Calculated properties

Calculations on a bilayer of GaSe-type GaInS2 (S-In-Ga-S from the bottom) on SnSe2 in AbC CbbC stacking (sites lettered from the bottom, anions in capitals, strained to a common lattice) with HSE06-D3(BJ) on r2SCAN+rVV10 geometries (remark: not checked against measurements; sensitive to the layer spacing, which this method didn't relax) yield an energy relative to AbC AccA stacking of 110.28 meV per unit cell.

Calculations on a bilayer of GaSe-type Ga2SSe (S-Ga-Ga-Se from the bottom) on SnS2 in AbC BaaB stacking (stacking listed bottom to top, anions in uppercase, layers strained to a common in-plane lattice constant) with HSE06-D3(BJ) on r2SCAN+rVV10 geometries (remark: not checked against measurements; sensitive to the layer spacing, which this method didn't relax) yield an energy relative to AbC AccA stacking of 1.39 meV per unit cell.